DFT results

We ran r²SCAN+D4 on Cs3KAu2AsP (Pm, monoclinic) (remark: doubtful: it includes the strain energy of another functional's geometry) and found that its formation energy is -0.6 eV/atom.